DFT results

pristine C54 TiSi2(001), O atom (bonded to S, and to Si and Ti of the surface) of intact adsorbed SO2, coverage 0.64 per nm² / r²SCAN+rVV10 (remark: the thin slab distorts; the surface is metastable, as it has a lower form; at best metastable, as a reacted form is lower) / O-S bond distance 1.65 Å / d(O–Si_surf) 1.88 Å / d(O–Ti_surf) 2.33 Å / height above the topmost non-hydrogen atom of the adsorbate-free surface 1.5 Å